Computed values

With DFT (r2SCAN), we obtain for YCu2O4 (space group C2/c, no. 15) a compression modulus of 175 GPa.
Calculations on K6CdO4 (space group P6_3mc, no. 186) with DD-RSH-CAM with spin-orbit coupling yield a computed DD-RSH-CAM minimum direct gap minus fundamental gap of 0.02 eV.
With r²SCAN+rVV10, we obtain for Ag2ZnSnSe2S2 (space group P1, no. 1) a heat of formation of -0.4 eV/atom.
Calculations on nitrogen in an interstitial position in BaPtSi2 (space group Pmmn, no. 59) with DFT (r2SCAN) yield an E_b of one added N atom of 0.33 eV, an excess volume of the cell with one added N atom over the pristine cell of 15.4 Å³ and a M_tot(host cell + one N atom) − M_tot(host cell) of 0.00 Bohr magnetons.
Calculations on wurtzite MgSe (space group P63mc) with derived from HSE06, and from the study of self-trapping (r²SCAN+rVV10, with the carrier's self-interaction removed), with any spin-orbit correction yield a computed conduction band minimum relative to the small hole polaron level, with any spin-orbit correction to E_g of 2.83 eV.
With DFT (r2SCAN), we obtain for a (100) slab of ordered Mg0.5Zn0.5SiP2 (space group I-4, no. 82) a r2SCAN molecular adsorption energy of H2 of -0.12 eV.
With DFT (r2SCAN), we obtain for RhSnS (space group P2_1/c, no. 14) a compression modulus of 126 GPa.
With r²SCAN+rVV10, against HSE06's band edges, we obtain for a nitrogen-for-oxygen substitution in SO2F2 (space group P4_12_12, no. 92) a deepest defect transition level, from the nearer of the VBM and CBM of 3.69 eV, a donor level below the CBM of 6.87 eV, an energy of the defect's acceptor level (E_VBM = 0) of 4.64 eV, a classical capture barrier of 3.32 eV and an acceptor PL peak energy of 3.64 eV.
With hybrid DFT (HSE06), we obtain for KHTeOF4 (space group P2_1, no. 4) a computed bandgap of 6.8 eV.
Calculations on a (010) slab of Nb3GaC (space group Cmcm, no. 63) with DFT (r2SCAN) yield a surface energy σ of 2.5 J/m².
Calculations on kappa-phase Hf9Mo4Fe with DFT (r2SCAN) yield a volume per atom of 19 A^3/atom.
With RPBE, we obtain for a (20-1) slab of Ru2O5 (space group C2/c, no. 15) a *CH3 adsorption energy ΔE from RPBE of 0.41 eV.
Calculations on a titanium-for-cadmium substitution in ordered Mg0.75Cd0.25Te (space group P-4m2, no. 115) with the study of a defect in DD-RSH-CAM (with r²SCAN+rVV10's lattice and size correction) yield a donor level below the CBM (DD-RSH-CAM) of 2.13 eV and a depth of the deepest CTL from the closest band edge (DD-RSH-CAM functional) of 1.23 eV.
As measured, Nb5Ge3 (I4/mcm) has a density of 8.55 g/cm³ (W5Si3 type, X-ray density). Calculations on Nb5Ge3 (space group I4/mcm, no. 140) with r²SCAN+rVV10 yield a density ρ of 8.49 g/cm³, an energy above the lowest-energy combination of other phases of -40 meV atom⁻¹, a cohesive energy per atom of 6.33 eV/atom and a DOS(E_F) of 0.41 per eV per atom.
With DFT (r2SCAN), we obtain for T′-La2CuO4 (space group I4/mmm, no. 139) a magnetization M of 0.0 μB/atom.
Calculations on Bi24ReTe23Se24 (space group P1) with r²SCAN+rVV10 yield a density ρ of 7.32 g/cm³, an energy above the lowest-energy combination of other phases of 113 meV atom⁻¹, a cohesive energy per atom of 2.89 eV/atom and a DOS(E_F) of 0.02 per eV per atom.
With r²SCAN+rVV10, we obtain for Ag(C6H6)(ClO4) (space group Cmcm, no. 63) a shear elastic modulus of 10 GPa and a modulus of elasticity of 25 GPa.
With DFT (r2SCAN), we obtain for K2Ba3Br8 (space group C2, no. 5) (spin polarization neglected) a computed bandgap of 5.1 eV.
With r²SCAN+rVV10, we obtain for Sc6CoCu5 (space group Immm, no. 71) a maximum local moment m_max of 1.37 Bohr magnetons, a saturation magnetic polarisation J_s of 0.00 T, a magnitude of the spin polarisation of the Fermi-level density of states of 0.00 % and a ferromagnetic stabilization energy relative to the lowest competing magnetic order of -16 meV per magnetic atom.
With DFT (r2SCAN), we obtain for a (11-20) slab of Zr6AlTe2 (space group P-62m, no. 189) a surface energy σ of 1.4 J/m².
Measurements on K2Sn2O3 (R-3m) find a density of 3.98 g/cm³ (rhombohedral). Calculations on rhombohedral K2Sn2O3 (space group R-3m, no. 166) with r²SCAN+rVV10 yield a density ρ of 4.16 g/cm³, an energy above the lowest-energy combination of other phases of 8 meV atom⁻¹ and a cohesive energy per atom of 4.10 eV/atom.
Calculations on ZnGeTeO6 (space group P4_2nm, no. 102) with DFT (r2SCAN) yield a computed min. direct gap of 1.49 eV.
With r²SCAN+rVV10, we obtain for Sc4Mg (space group C2/m, no. 12) a heat of formation of 0.0 eV/atom.
With r²SCAN+rVV10, we obtain for a (110) slab of Fe2IrGa (space group F-43m, no. 216) an electron work function of 4.9 eV.